Computed values

r²SCAN on HSE06 geometries gives Cu on Hf's site in HfSiO4 (space group I41/amd) (charge 0, spin 3/2, about Cs symmetry, nucleus: O with 1 Si at 1.63 Å, 1 Cu at 1.99 Å and 1 Hf at 2.14 Å, 1.99 Å from the atom with the most spin, mean of 2 alike) (remark: a lower, rearranged state exists; the ground state is unsure; in a test radical the isotropic part was over 25% off the all-electron value) an isotropic ¹⁷O hyperfine coupling a of -21.7 MHz and an axial ¹⁷O hyperfine coupling b (A∥ = a + 2b) of -13.1 MHz. PBEsol on HSE06 geometries gives the Ti_Hf–Sc_Hf complex in monoclinic hafnium oxide (charge 0, spin 1/2, about C1 symmetry, nucleus: O with 2 Hf at 2.04 to 2.05 Å and 1 Sc at 2.12 Å, 2.7 Å from the atom with the most spin) (remark: a lower, rearranged state exists) an isotropic ¹⁷O hyperfine coupling a of -5.66 MHz, an axial ¹⁷O hyperfine coupling b (A∥ = a + 2b) of -14.1 MHz, a quadrupole coupling eQVzz/h of ¹⁷O of 1.31 MHz and a net spin on the atom (in its Voronoi cell) of 0.091 electrons.